First-principles data

The reaction O-H* + Ru(tmm)(CO)3 → O-Ru(CO)3(tmm·H)* (Ru(tmm)(CO)3 = tricarbonyl(trimethylenemethane)ruthenium) at a full inhibitor layer of aniline (bound by aniline → C6H6N* + H*; 1.4 per nm²) on dried amorphous SiO2, with strained, exposed Si and 1.4 free OH per nm² (1.45 nm² cell) was studied in HSE06-D3(BJ)//r²SCAN+rVV10 (remark: not checked against measurements; one patch of a glass that a learned potential made; the slab has a lower form), where its reaction energy (from the separated reactants to the adsorbed products) equals -0.55 eV.
the surface reaction BH3* + Cl* ⟶ BH2* + HCl* on the Rh(111) slab was studied in r²SCAN+rVV10//rev-vdW-DF2 (remark: not checked against measurements; the slab's lower magnetic state isn't used), where its reaction energy (each species adsorbed separately) equals 1.62 eV.
Mo(NH3)Br2(ad) → Mo(NH2)Br2(ad) + H(ad) on β-Mo2N(001) (Mo/N-terminated) was studied in RPBE//rev-vdW-DF2 (remark: this method puts whole depositions too far uphill), where its reaction energy (each species adsorbed separately) equals 0.16 eV.
Within optB88-vdW//rev-vdW-DF2, decomposition of adsorbed Mo(C6H6)(CO) to adsorbed Mo(CO) and adsorbed C6H6 on the Mo(110) surface (remark: this method puts whole depositions too far uphill; close to its periodic image, so may depend on the cell's size) is found to have a reaction energy (each species adsorbed separately) of 0.37 eV.